First-principles data

Within DD-PBE0 on HSE06 geometries, the (Y_Hf–Ta_Hf) defect complex in monoclinic HfO2 (charge -1, spin 1/2, about C1 symmetry, nucleus: Y with 7 O at 2.17 to 2.36 Å, part of the defect, 3.31 Å from the atom with the most spin) is found to have a site spin magnetisation (Voronoi-cell integration) of 0.001 electrons.
Within HSE06, the (S_Si–Pt_Si) defect complex in c-Si (charge +1, spin 1/2, about C1 symmetry, nucleus: Si with 1 Pt at 2.33 Å and 3 Si at 2.34 to 2.41 Å, 2.33 Å from the atom with the most spin) is found to have a site spin magnetisation (Voronoi-cell integration) of 0.077 electrons, a site-projected net spin of s character (PAW sphere) of 0.004 electrons, a p-orbital spin population in the atom's PAW sphere of 0.020 electrons and a d contribution to the site's PAW-sphere spin magnetisation of 0.004 electrons.